DFT results

At the r2SCAN meta-GGA level, FeZrAs (#62) shows a mean atomic volume of 16.0 Å3/atom.
According to r2SCAN meta-GGA, KSiBO4 (#159) has a computed electronic band gap of 6.09 eV.
At the HSEsol level, Lu2O2IBr (#11) shows a mean atomic volume of 21.8 Å3/atom.
According to r2SCAN+rVV10, PdCs2 (#194) has a ρ of 5.33 g/cc and a cohesive energy of 1.95 eV atom⁻¹.
At the r2SCAN meta-GGA level, Ir2CeB2C (#139) shows an E_f of -0.69 eV atom⁻¹.
At the r2SCAN meta-GGA level, Mg2MnH7 (P42) shows an E_f of -0.22 eV atom⁻¹.
According to r2SCAN+U, chromium vanadate (CrVO4) (#9) has a ρ of 4.61 g/cc.
According to r2SCAN+U+rVV10, PdNiCs2Cl6 (#123) has a maximum on-site magnetic moment of 1.64 μB, a volume magnetization μ0M of 0.00 T and a min(E_non-FM) − EFM of -97.6 meV per magnetic atom.
According to r2SCAN meta-GGA, Rh2MnTi (#225) has a ρ of 8.94 g/cc, a cohesive energy of 5.46 eV atom⁻¹ and an electronic DOS g(EF) of 0.29 per eV per atom.
According to DFT (PBE), NbBaKSe4 (#11) has a mean atomic volume of 34.9 Å3/atom.
According to DFT (PBE), Ti4CdCu3O12 (#204) has a maximum on-site magnetic moment of 0.55 μB, a volume magnetization μ0M of 0.00 T and a min(E_non-FM) − EFM of -14 meV per magnetic atom.
According to r2SCAN meta-GGA, ZrThBa2O6 (#12) has a ρ of 6.97 g/cc, a formation energy with respect to competing phases of 35 meV per atom and a cohesive energy of 6.86 eV atom⁻¹.